Computed values

With DFT-r2SCAN, we obtain for an ordered substitutional alloy with Se occupying 1/16 of the Si sites in Si in Fd3̄m (neutral Si15Se cell of symmetry F-43m, in tension along [111], other stresses relaxed) an E_strain at tensile strain ε = 1% of 0.7 meV per atom, an E_strain at tensile strain ε = 2.5% of 4.6 meV per atom, an E_strain at tensile strain ε = 3.1% of 7.2 meV per atom, an E_strain at tensile strain ε = 3.8% of 10.5 meV per atom and an E_strain at tensile strain ε = 4.1% of 12.3 meV per atom.